Computed values

- InAgP$_2$Se$_6$ in P$\bar{3}$1c, No. 163, sheet, 2 layers: DFT (LDA) theoretical E$_g$ (direct) 0.730 eV
- WRh4Pt4 in I4/mmm, (001) surface, 3.9 Å film: MACE-MPA-0 (machine-learned potential) γ$_{surf}$ 2.17 J/m^2
- Zr2Sn3S3Se7 in Cm, sheet, 2 layers: DFT (LDA) near-Fermi-level density of states (DOS, window half-width ≈ 0.2 eV) 0.187 states/eV per atom
- MgBi2O6 in P42/mnm, Nb substituting for Bi, 1 in 8: DFT-PBEsol energy of substitution -6.21 eV
- Y2ZrZn3 in P-3m1, (10-10) surface, 16.8 Å film: DFT (LDA) (remark: doubtful: it includes the strain energy of another functional's geometry) γ$_{surf}$ 1.47 J/m^2
- tetragonal copper cadmium germanium selenide, In at the Cu position, 1 in 8: DFT-HSE06 (remark: doubtful: it includes the strain energy of another functional's geometry) energy of substitution 1.68 eV
- Hg2Zn5Se2Te5 in P1, neutral Zn vacancy (site 5 of 5), 28-atom cell: DFT-HSE06 theoretical width of the largest electronic gap close to E$_F$ 1.319 eV, theoretical gap between the highest occupied and lowest unoccupied levels 0.000 eV
- NbGe2 in P3212, Pt substituting for Ge, 1 in 18: r2SCAN+SOC near-Fermi-level density of states (DOS, window half-width ≈ 0.4 eV) 0.357 states/eV per atom
- ordered CaAuAs$_{0.5}$Sb$_{0.5}$ in P3m1, No. 156, neutral vacant Sb site, 24-atom cell, from the pure elements: DFT-r2SCAN (remark: doubtful) formation enthalpy 1.16 eV
- Zr$_6$SiSb$_2$ in P$\bar{6}$2m, No. 189: DFT-r2SCAN formation energy per atom -0.82 eV per atom
- ZnPdRhFe in F$\bar{4}$3m, No. 216: DFT-PBEsol formation energy per atom -0.24 eV per atom
- HfLaAs$_2$ in R$\bar{3}$m, No. 166, (10$\bar{1}$0) facet, 9.2 Å film: DFT-r2SCAN WF 3.68 eV
- B-Ta2O5 in C2/c, neutral O interstitial, 28-atom cell: DD-RSH-CAM theoretical width of the largest electronic gap close to E$_F$ 5.203 eV, theoretical gap between the highest occupied and lowest unoccupied levels 5.203 eV [measured: undoped Ta2O5 (phase not stated): band gap 3.9 eV]
- Pt$_4$Rh$_3$ in Fmmm, No. 69: DFT-r2SCAN theoretical bandgap energy 0.00 eV
- La3Cu in P4/mmm: DFT-PBEsol formation energy per atom -0.04 eV per atom
- W$_4$CrSc in Cm, No. 8: PET-OMat-S (machine-learned potential) transverse wave speed c$_T$ in a polycrystalline solid 2.351 km/s, Debye temperature Θ$_D$ from the average sound velocity 311.6 K
- Au$_2$PdHf in Pmmn, No. 59, (001) facet, 10.0 Å film: DFT (LDA) WF 4.93 eV
- La$_4$Ni$_3$O$_8$ (La-438) in I4/mmm, No. 139, Ge at the Ni position (site 1 of 2), 1 in 6: TM (remark: doubtful) near-Fermi-level density of states (DOS, window half-width ≈ 0.4 eV) 0.248 states/eV per atom, degree of spin polarisation around E$_F$ -7.82 %, M$_{tot}$ per cell 0.582 μB, largest local spin magnetic moment μ$_{spin}$ 0.874 μB
- In$_2$CdZnAgNaS$_6$ in Pm, No. 6: PET-MAD-S 1.6 (machine-learned potential) bulk modulus 51 GPa
- MoTa$_2$N$_3$ in P$\bar{6}$2m, No. 189, neutral vacant N site, 36-atom cell: DFT-r2SCAN near-Fermi-level density of states (DOS, window half-width ≈ 0.4 eV) 0.423 states/eV per atom
- CrNb$_3$ in Fm$\bar{3}$m, No. 225, (110) facet, 11.2 Å film: DFT-PBEsol theoretical bandgap energy 0.00 eV
- VTi$_7$C$_4$ in R3m, No. 160: r2SCAN+SOC near-Fermi-level density of states (DOS, window half-width ≈ 0.4 eV) 0.599 states/eV per atom
- AlAu$_6$Pd$_2$ in C2/m, No. 12: r2SCAN+SOC (remark: doubtful: it includes the strain energy of another functional's geometry) formation energy per atom -0.24 eV per atom
- AgAl6 in I4/mmm: HSEsol near-Fermi-level density of states (DOS, window half-width ≈ 0.4 eV) 0.274 states/eV per atom